Simulation summary

compound & symmetry & case & functional & formation energy [eV] \\
\hline
Si$_8$C$_7$Ge & Pmm2, No. 25 & neutral C vacancy (V$_\text{C}$) (site 5 of 5), 64-atom cell, from the pure elements & r²SCAN & 4.32 \\